First-principles data

Ga4V2Y in I4/mmm, no. 139
functional: PBEsol+DMFT at 600 K with a fixed double counting, paramagnetic
DMFT gap in the paramagnetic phase: 0.0 eV
effective mass enhancement from dynamical mean-field theory: 1.41
Sommerfeld constant per formula unit calculated within DMFT: 13.5 mJ/(mol K²)
largest instantaneous local magnetic moment along one axis from DMFT: 1.98 Bohr magnetons
largest screened local moment along one axis from paramagnetic DMFT: 0.45 Bohr magnetons